DFT results

With LDA, we obtain for a 6-layer stack of BN in Ab Bc Ab Bc Ca Bc stacking (stacking written from the bottom layer up, anion sites capitalized) (remark: not checked against measurements) a calculated band gap of 4.01 eV.

Calculations on bilayer GaS (parallel, AbbA BccB stacking) (layers pressed together at 2 GPa, registry given from bottom to top, anions as capital letters) with LDA (remark: not checked against measurements) yield a calculated band gap of 1.78 eV.

Calculations on Sr+Hf co-substituted GaN in the zinc blende structure (cation site fractions: Sr 16.7%, Hf 16.7%) (fully relaxed Ga₃₂Sr₈Hf₈N₄₈ supercell, one special quasi-random structure) with HSE06 on r2SCAN+rVV10 geometries (remark: this method missed its lab check) yield a calculated band gap (counting any defect levels) of 2.40 eV.

Calculations on anatase TiO₂:Y,Sb (1 Y and 1 Sb at Ti sites, 16-formula-unit cell) (stress-free C2 structure, lowest-energy arrangement identified) with r2SCAN+rVV10 (remark: not checked against measurements) yield a calculated band gap of 2.58 eV.

With DD-PBE0 on r2SCAN+rVV10 geometries, we obtain for perovskite CaTiO3 with 1 In for Ti and 1 Nb for Ti in 8 formula units (lowest arrangement found, stress-free, space group P1) (remark: not checked against measurements) a calculated band gap of 3.73 eV.

With HSE06 on r2SCAN+rVV10 geometries, we obtain for antipolar orthorhombic (Pbca) Hf₀.₅Zr₀.₅O₂ co-doped with 9.38 cat.% Sc and 9.38 cat.% V (fully relaxed Hf₁₃Zr₁₃Sc₃V₃O₆₄ supercell, one special quasi-random structure) (remark: not checked against measurements) a calculated band gap (counting any defect levels) of 3.15 eV.

With LDA, we obtain for ZB GaN:Ca (Ca on 18.8% of cation sites, compensating V_N on 6.25% of N sites) (fully relaxed Ga₃₉Ca₉N₄₅ supercell, one special quasi-random structure) (remark: the same calculation in HSE06 missed its lab check) a calculated band gap (counting any defect levels) of 0.79 eV.

Calculations on polar orthorhombic (Pca21) HfO₂ with Ba on 6.25% of the cation sites and W on 6.25% of the cation sites (zero stress, single Hf₂₈Ba₂W₂O₆₄ SQS, homogeneous polarization switching via Pbcm, O ions crossing the cation planes) with HSE06 on r2SCAN+rVV10 geometries yield a calculated band gap (at the transition state) of 3.61 eV.

With HSE06 on r2SCAN+rVV10 geometries, we obtain for wurtzite Al0.75Sc0.25N with Ca on 2.08% of the cation sites and O on 2.08% of the anion sites (stress-free, one quasi-random Al35Sc12CaN47O cell, uniform polarization reversal through the layered hexagonal structure) a calculated band gap (at the transition state) of 3.13 eV.

With HSE06 on r2SCAN+rVV10 geometries, we obtain for Ca-Si co-doped h-BN-like Al₀.₇₅Sc₀.₂₅N (4.17% Ca, 4.17% Si of cation sites), constrained to be planar (fully relaxed Al₃₂Sc₁₂Si₂Ca₂N₄₈ supercell, one special quasi-random structure) (remark: this method missed its lab check) a calculated band gap (counting any defect levels) of 3.10 eV.

Calculations on ZrO₂ (Pca2₁) doped with Sn at 6.25% of the cation sublattice ((001) film, in-plane biaxial strain +2%, a single quasi-random Zr₃₀Sn₂O₆₄ configuration) with PBEsol (remark: not checked against measurements) yield a calculated band gap (counting any defect levels) of 3.56 eV.

With HSE06 on r2SCAN+rVV10 geometries, we obtain for polar orthorhombic (Pca21) ZrO₂ with N on 1.56% of the anion sites and Cl on 1.56% of the anion sites (shift-across path via Pbcm (O crosses the cation planes), homogeneous reversal, Zr₃₂O₆₂NCl cell, zero stress) a calculated band gap (at the transition state) of 5.07 eV.

Calculations on Zr-site-substituted SrZrO₃ in the perovskite structure (4 Hf per 8 f.u.) (single quasirandom supercell with P-1 symmetry at zero stress) with DD-PBE0 on r2SCAN+rVV10 geometries (remark: not checked against measurements) yield a calculated band gap of 6.03 eV.

With rev-vdW-DF2, we obtain for a bilayer of GaSe-type In2SeTe (Se-In-In-Te from the bottom) in AbbA BaaB stacking (stacking written from the bottom layer up, anion sites capitalized) (remark: not checked against measurements) a calculated band gap of 0.74 eV.